Within ωB97X-D3(BJ), gaseous Ir(SiH3)(CO)2 (name: dicarbonyl(silyl)iridium) is found to have a R_Ir–Si of 2.297 Å, a distance from central Ir to ligand C of 1.904 Å, a C–Ir–C valence angle of 153 ° and an angle C-Ir-Si of 87 °.

the gas-phase silylation Ir(acac)(CO)2 + SiH2Cl2 → Ir(SiHCl2)(CO)2 + Hacac (Hacac: acetylacetone (enol), acac: acetylacetonate) was studied in ωB97X-D3(BJ), where its Ir-Si distance (new bond, first product) equals 2.31 Å, its MBO of the newly formed Ir–Si bond in product 1 equals 0.89, its Ir Hirshfeld charge (first product) equals -0.10 e, its H-O bond length in the second product (bond formed by the reaction) equals 1.01 Å and its H-O Mayer BO (bond formed, product 2) equals 0.86.